compound; system; functional; remark; result
Cu_2/F:Si(100)-(2×1), each dimer atom singly F-capped; putative global minimum, including any reaction with the surface; HSE06+D3(BJ)//r²SCAN+rVV10; "the same calculation in r2SCAN+rVV10 missed its lab check; an atom lies within the surface; it reacts with the surface, and a lower structure may well be missing"; Eb = (E_slab + n E_atom − E_cluster/slab)/n 2.19 eV
a 2-atom Ir cluster on a free monolayer of MoS2, with one top S in 16 missing; lowest form found, unreacted with the surface; HSE06+D3(BJ)//r²SCAN+rVV10; the same calculation in r2SCAN+rVV10 missed its lab check; Eb = (E_slab + n E_atom − E_cluster/slab)/n 4.90 eV
a 4-atom Pd cluster on hydroxylated α-Al2O3(0001), with 15.3 bridging OH per nm²; lowest form found, unreacted with the surface; HSE06+D3(BJ)//r²SCAN+rVV10; "the same calculation in r2SCAN+rVV10 missed its lab check; a much lower form may have been missed"; "Eb = (E_slab + n E_atom − E_cluster/slab)/n 1.90 eV; fragmentation energy into adsorbed clusters of 2 and 2 atoms 3.14 eV"